Formula	System	Theory	Remark	Result
reaction [VO(OH)$_{3}$] + C$_{2}$H$_{4}$O$_{2}$ ⇌ [VO(C$_{2}$H$_{3}$O$_{2}$)(OH)$_{2}$(H$_{2}$O)] in aqueous solution	ligand, in any protonation state: acetate	LC-ωPBE-D3(BJ)/SMD//B3LYP-D4 with no outer waters	not checked against measurements, and ωB97M-V/SMD's mean absolute error on binding constants is 8.1 log units	log_10 K (25 °C) -4.7
wurtzite GaN alloyed with In at 25% of the cation sites	zero external stress, random alloy modelled by one Ga$_{36}$In$_{12}$N$_{48}$ SQS	LDA	not checked against measurements	k$_{t}$^2 2.4 %